At the HSE06 level, Bi3Sb2Cl15 in Cc shows a calculated energy band gap of 3.67 eV.
According to r2SCAN, Nb4N5 in I4/m has a shear modulus μ of 171 GPa and a Young's modulus E of 429 GPa.